- monoclinic ThCa11C24 in Pm, No. 6: r2SCANh net magnetic moment 0.00 μB per atom
- cubic Ru2Zr in Fd-3m, No. 227: r²SCAN density 9.91 g/cm³, cohesive energy 6.46 eV/atom, states at Fermi level 1.175 per eV per atom
- monoclinic PdAsO4(10-2) slab in P2/m, No. 10: r²SCAN surface energy 0.62 J/m²
- Li2Nb3O6 in P-31m: r²SCAN calculated band gap 0.00 eV
- orthorhombic KVO3·H2O in P212121, No. 19: r²SCAN bulk modulus 32 GPa
- tetragonal Co2CaSi2(105) slab in I4/mmm, No. 139, no spin: r²SCAN surface energy 1.63 J/m²
- monoclinic GaIr3Ti2(310) slab in C2/m, No. 12: GGA-PBEsol surface energy 2.05 J/m²
- zinc-blende GaAs in F-43m, gap: G0W0, wavelength: 589, thickness: 500: G0W0 from r2SCAN calculated band gap by G0W0 to which the spectrum is moved 1.47 eV [experimental value: band gap 1.42 eV (cubic, direct)]
- tetragonal Sn2OsCoNb2(213) slab in I-42d, No. 122, no spin: GGA-PBEsol surface energy 2.07 J/m²
- trigonal Sn8Cu7Cs in P-3m1, No. 164: r2SCAN+rVV10 formation energy -0.02 eV per atom
- rhombohedral MoZr2Y12NaO24 in R-3, No. 148: r²SCAN (remark: the magnetic order is undecided) largest atomic moment 1.73 μB, magnetisation 0.06 T, lead of parallel spins over the best other order 0.0 meV per magnetic atom
- SrTa18Mo16As4 in P4/mmm, no spin: r2SCAN+rVV10 formation energy -0.30 eV per atom